Computed values

PBEsol predicts that GaNiPdTi (space group F-43m, #216) has a K_0 of 180 GPa.
LDA gives Zr5TaSiC3 (space group P3m1) a DOS within ~0.2 eV of E_F of 0.526 states/eV per atom.